## monoclinic HfO2(010) between W(110) electrodes with 5.6 more O per nm², model's only W atom bonded to eight W and three O in the electrode in a stack
PBEsol on r2SCAN geometries results
remark: atoms' shifts narrowly missed their lab check; one small model of the interface
initial-state W 4f binding-energy shift (relative to the mean line inside the electrode): 0.73 eV

## Hf0.5Zr0.5O2 (orthorhombic) between two W(001) contacts, model's only W atom bonded to nine W and one Zr in the electrode in a stack
PBEsol on r2SCAN geometries results
remark: atoms' shifts narrowly missed their lab check; one small model of the interface
initial-state W 4f binding-energy shift (relative to the mean line inside the electrode): -0.11 eV